We ran SCAN on W substituting for Ti (13-fold site) in ZrTi3Ru2 (space group P4/mmm) (1 in 12) (remark: doubtful: it includes the strain energy of another functional's geometry) and found that its substitution energy is 1.09 eV. We ran GGA-PBEsol on a lithium-on-zinc substitution (8-fold site) in Gd2Zn6Ge3 (space group No. 189) (16.7% Li) and found that its lattice parameter along the a axis is 7.447 Å, its unit-cell edge length c is 4.013 Å, its average nearest-neighbor distance at the 8-coordinate dopant site is 2.589 Å and its ΔV/V (per-atom volumes) is -0.423 %. We ran HSEsol on the (11-20) surface plane of La4In3 (space group No. 148) (14.6 Å film) and found that its DOS within ~0.2 eV of E_F is 0.645 states/eV per atom. We ran HSE on Ca2CdBi2 (space group No. 36) and found that its mean atomic volume is 31.6 Å3/atom.